Formula; Space group; Functional; Remark; Magnetization M [Bohr magnetons per atom]
CeMn3Cr4O12; Im-3; r2SCAN+U; -; 1.1
CuFe13Pr6; I4/mcm; DFT (r2SCAN); 4f moments left out; 1.6
Cs3LiPb4; Pmn21; DFT (r2SCAN); -; 0.0
Na(HF)2F·H2O; C2; r2SCAN+rVV10; -; 0.0
AlSr2SbO6; Cmcm; DFT (r2SCAN); -; 0.0
GaMn3N; Pm-3m; DFT (r2SCAN); -; 0.7
PdMnF4; P21/c; r2SCAN+U; -; 0.5
Pd6CeSb; Fm-3m; DFT (r2SCAN); the magnetic order is undecided; 0.1